First-principles data

transition-state theory on r2SCAN+rVV10 with RPBE's prefactor run on adsorbed Mo monomer at a type-B step (triangular microfacet) on Co(0001) (remark: this method missed its lab check on barriers) finished: on-terrace surface-diffusion hopping rate per path at 25 °C = 3e+08 s⁻¹, on-terrace surface-diffusion hopping rate per path at 100 °C = 1.9e+09 s⁻¹, on-terrace surface-diffusion hopping rate per path at 250 °C = 1.6e+10 s⁻¹, on-terrace surface-diffusion hopping rate per path at 400 °C = 5.2e+10 s⁻¹
transition-state theory on r2SCAN+rVV10 run on adsorbed Sb monomer at a type-B step (triangular microfacet) on Zn(0001) (remark: this method missed its lab check on barriers; only a scale, as the barrier is under 3 kT) finished: on-terrace surface-diffusion hopping rate per path at 25 °C = 9.8e+10 s⁻¹, on-terrace surface-diffusion hopping rate per path at 100 °C = 1.8e+11 s⁻¹, on-terrace surface-diffusion hopping rate per path at 250 °C = 3.5e+11 s⁻¹, on-terrace surface-diffusion hopping rate per path at 400 °C = 5.2e+11 s⁻¹
transition-state theory on RPBE with PBEsol's prefactor run on a single Zn adatom at a B step (with a triangular microfacet) of Rh(111) (remark: the same calculation in r2SCAN+rVV10 missed its lab check on barriers; only a scale, as the barrier is under 3 kT) finished: on-terrace surface-diffusion hopping rate per path at 100 °C = 1.3e+11 s⁻¹, on-terrace surface-diffusion hopping rate per path at 250 °C = 2.8e+11 s⁻¹, on-terrace surface-diffusion hopping rate per path at 400 °C = 4.4e+11 s⁻¹
transition-state theory on r2SCAN+rVV10 with PBEsol's prefactor run on a single Hf adatom at an A step (with a square microfacet) of Pt(111) (remark: this method missed its lab check on barriers; the adatom is metastable, as it's lower once it enters or rearranges the surface; the slab's magnetism may be an artefact) finished: on-terrace surface-diffusion hopping rate per path at 25 °C = 8.6e+09 s⁻¹, on-terrace surface-diffusion hopping rate per path at 100 °C = 2.7e+10 s⁻¹, on-terrace surface-diffusion hopping rate per path at 250 °C = 9.6e+10 s⁻¹
transition-state theory on RPBE with PBEsol's prefactor run on adsorbed Mg monomer at a type-B step (triangular microfacet) on Ru(0001) (remark: the same calculation in r2SCAN+rVV10 missed its lab check on barriers; only a scale, as the barrier is under 3 kT) finished: on-terrace surface-diffusion hopping rate per path at 25 °C = 1.9e+11 s⁻¹, on-terrace surface-diffusion hopping rate per path at 100 °C = 3.2e+11 s⁻¹, on-terrace surface-diffusion hopping rate per path at 250 °C = 5.6e+11 s⁻¹, on-terrace surface-diffusion hopping rate per path at 400 °C = 7.6e+11 s⁻¹
transition-state theory on RPBE with r2SCAN+rVV10's prefactor run on lone Au adatom at a square-microfaceted A step on Ir(111) (remark: the same calculation in r2SCAN+rVV10 missed its lab check on barriers) finished: on-terrace surface-diffusion hopping rate per path at 25 °C = 5.3e+09 s⁻¹, on-terrace surface-diffusion hopping rate per path at 100 °C = 1.6e+10 s⁻¹, on-terrace surface-diffusion hopping rate per path at 250 °C = 5.6e+10 s⁻¹
transition-state theory on RPBE with r2SCAN+rVV10's prefactor run on adsorbed Sb monomer at a type-B step (triangular microfacet) on Ag(111) (remark: the same calculation in r2SCAN+rVV10 missed its lab check on barriers; only a scale, as the barrier is under 3 kT) finished: on-terrace surface-diffusion hopping rate per path at 25 °C = 4.8e+11 s⁻¹, on-terrace surface-diffusion hopping rate per path at 100 °C = 6.2e+11 s⁻¹, on-terrace surface-diffusion hopping rate per path at 250 °C = 8.4e+11 s⁻¹, on-terrace surface-diffusion hopping rate per path at 400 °C = 1e+12 s⁻¹
transition-state theory on RPBE with r2SCAN+rVV10's prefactor run on Pt/Au(100), single adatom at a close-packed step (remark: the same calculation in r2SCAN+rVV10 missed its lab check on barriers; the adatom is metastable, as it's lower once it enters or rearranges the surface) finished: on-terrace surface-diffusion hopping rate per path at 25 °C = 7.5e-06 s⁻¹, on-terrace surface-diffusion hopping rate per path at 100 °C = 0.025 s⁻¹, on-terrace surface-diffusion hopping rate per path at 250 °C = 250 s⁻¹, on-terrace surface-diffusion hopping rate per path at 400 °C = 42000 s⁻¹
transition-state theory on r2SCAN+rVV10 with PBEsol's prefactor run on lone Zr adatom at a square-microfaceted A step on Pd(111) (remark: this method missed its lab check on barriers; the adatom is metastable, as it's lower once it enters or rearranges the surface; the program warned about an electronic state; the slab's magnetism may be an artefact; only a scale, as the barrier is under 3 kT) finished: on-terrace surface-diffusion hopping rate per path at 25 °C = 2.2e+11 s⁻¹, on-terrace surface-diffusion hopping rate per path at 100 °C = 3.7e+11 s⁻¹, on-terrace surface-diffusion hopping rate per path at 250 °C = 6.7e+11 s⁻¹, on-terrace surface-diffusion hopping rate per path at 400 °C = 9.4e+11 s⁻¹
transition-state theory on r2SCAN+rVV10 run on adsorbed Rh monomer at a type-B step (triangular microfacet) on Al(111) (remark: this method missed its lab check on barriers; the adatom is metastable, as it's lower once it enters or rearranges the surface; the prefactor is assumed, and may be tenfold off; only a scale, as the barrier is under 3 kT) finished: on-terrace surface-diffusion hopping rate per path at 400 °C = 1.8e+11 s⁻¹
transition-state theory on r2SCAN+rVV10 with PBEsol's prefactor run on a single In adatom at an A step (with a square microfacet) of Hf(0001) (remark: this method missed its lab check on barriers; the slab's magnetism may be an artefact) finished: on-terrace surface-diffusion hopping rate per path at 25 °C = 7.2e+08 s⁻¹, on-terrace surface-diffusion hopping rate per path at 100 °C = 3.6e+09 s⁻¹, on-terrace surface-diffusion hopping rate per path at 250 °C = 2.2e+10 s⁻¹, on-terrace surface-diffusion hopping rate per path at 400 °C = 6.1e+10 s⁻¹
transition-state theory on PBEsol run on lone Au adatom at a square-microfaceted A step on Zr(0001) (remark: the same calculation in r2SCAN+rVV10 missed its lab check on barriers; only a scale, as the barrier is under 3 kT) finished: on-terrace surface-diffusion hopping rate per path at 400 °C = 8.6e+10 s⁻¹